ZrPd3Te2Se6 (space group P1) by DFT-PBEsol → density of states within about 0.4 eV of the Fermi level 0.396 states/eV per atom
V6Cr5Tl (space group Immm) by SOGGA (remark: doubtful: the average over energy may be far from the value at the Fermi level itself, and can even change the other way) → density of states within about 0.4 eV of the Fermi level 0.889 states/eV per atom
4Hb-TaSe2, under uniaxial strain of -2.4% in the [11-20] direction, other dimensions fixed by r2SCAN+D3(BJ) → density of states within about 0.4 eV of the Fermi level 0.516 states/eV per atom, energy relative to the unstrained cell 6.741 meV/atom, uniaxial stress, positive in tension -3.949 GPa
Al7Co5 (space group Amm2) by DFT (r2SCAN) → density of states within about 0.4 eV of the Fermi level 0.716 states/eV per atom, spin polarisation near the Fermi level -34.09 %, largest spin moment on one atom 1.239 μB